First-principles data

DFT-r2SCAN run on AuAl2 [Fm-3m, No. 225], Be solute, rich limits set by the pure elements or spontaneous vacancies, ignoring other compounds (remark: this method missed its lab check) finished: Q (V_Al mechanism, equilibrium, Au-rich, from the most stable site) = 2.28 eV, Al-rich equilibrium activation enthalpy of diffusion via V_Al, with its most stable site as the zero of energy = 3.76 eV
DFT-r2SCAN run on RuAl [Pm-3m, No. 221], Ir solute, rich limits set by the pure elements or spontaneous vacancies, ignoring other compounds (remark: this method missed its lab check; this route is in doubt) finished: Q (V_Al mechanism, equilibrium, Ru-rich, from the most stable site) = 7.13 eV, Al-rich equilibrium activation enthalpy of diffusion via V_Al, with its most stable site as the zero of energy = 11.41 eV